(11-20) HfSiC2 surface [R3m, no. 160], 6.6 Å film / HSE06@PBE / calculated electronic band gap 1.62 eV
Mn5O8 [C2/m, no. 12], neutral Vac_O (site 2 of 3), 26-atom cell, Mn-rich / r2SCAN (remark: doubtful: it includes the strain energy of another functional's geometry) / E_f 0.65 eV
NbMoSe4 [Pmma, no. 51], sheet, 2 layers / PBE+D3(BJ) / workfunction 5.51 eV
TlSbPBr [R3m], (11-20) surface, 6.0 Å film / PBEsol / surface energy per unit area 0.35 J m⁻²
Sn3SiGe2C6 [Cm, no. 8] / PET-OMAD-S (machine-learned potential) / VRH shear modulus G 100.9 GPa / E_Hill 248.1 GPa / highest Γ-point phonon frequency of the simulation cell 755.5 cm⁻¹ / SnSiC2–SnGeC2 mixing energy (R3m endmembers as reference) -1.882 meV atom⁻¹
Pt5NiSi3 [Amm2, no. 38] / PBEsol / mean density of states in a window of roughly ±0.2 eV centred on EF 0.219 states/eV per atom / VRH shear modulus G 46.95 GPa / E_Hill 131.9 GPa / isotropic Poisson ratio (VRH) 0.405 / polycrystalline P-wave velocity 4.459 km s⁻¹ / transverse elastic wave velocity in the polycrystal 1.781 km s⁻¹
BiSbSe2Te, neutral Se_Te (next to 2 Bi and 4 Sb) in a sheet, 20-atom cell / LDA / height difference Δz between the highest and lowest atoms 7.146 Å / mean radial shift ⟨Δr⟩ of the defect's first neighbours (negative if inward) -0.084 Å / largest displacement magnitude among host-lattice atoms 0.138 Å
Na2CuO2 [Immm], (010) surface, 9.1 Å film / PET-OMat-S (machine-learned potential) / surface energy per unit area 0.54 J m⁻²
HfSi3O8 [Immm] / PBE0@PBE / calculated electronic band gap 6.45 eV
(010) Cu2Al3 surface [C2/m, no. 12], 13.1 Å film / PBEsol / surface energy per unit area 1.23 J m⁻²
PbSnS2, sheet / PBEsol / mean in-plane stiffness (2D Young's modulus) 52.56 N/m
(010) Ba2Bi3 surface [Immm, no. 71], 3.9 Å film / PBEsol / mean density of states in a window of roughly ±0.2 eV centred on EF 1.299 states/eV per atom
Co, (111) film, about 8 Å thick, with Rh for the outermost Co / PBE / mean density of states in a window of roughly ±0.2 eV centred on EF 1.440 states/eV per atom / spin polarization near the Fermi level -36.27 % / largest local spin magnetic moment μ_spin 1.830 μ_B
vacancy-ordered double perovskite Cs2SnCl6 [Fm-3m] / HSE06@PBE / calculated electronic band gap 3.99 eV; vs measured: band gap 3.9 eV (vacancy-ordered double perovskite)
(001) rutile-type RuO2 surface, 10.8 Å film / PBE (remark: doubtful: it includes the strain energy of another functional's geometry) / surface energy per unit area 1.67 J m⁻²
half-Heusler HfPdSn, neutral Pd_Sn, 24-atom cell, from the pure elements / LDA / E_f 2.36 eV